Simulation summary

MACE-MPA-0 (machine-learned potential) gives Cu2GaAl2 [P3m1] a wavenumber of the lowest-lying optical phonon at the Brillouin zone centre (negative if imaginary) of 92.23 cm-1.
PBE predicts that AlGaP2 [P3m1] has a density ρ of 3.158 g cm⁻³, a mean nearest-neighbour (NN) spacing of 2.381 Å, a lattice parameter along the a axis of 3.883 Å, a c-axis length of 12.78 Å and an avg. NN distance at the Al site (4 neighbors) of 2.382 Å.
PBE gives alumotantite (AlTaO4) a longest Al bond length in the first coordination shell of 1.937 Å.
PET-OMat-S (machine-learned potential) gives Hg3SSeTe [P3m1] a C44 of 12.43 GPa, a Poisson's ratio (Hill) of 0.342, a speed of sound (longitudinal, polycrystalline) of 2.789 km/s, a transverse acoustic velocity v_T in polycrystalline form of 1.368 km/s and an elastic-constant Debye temperature T_D of 144.8 K.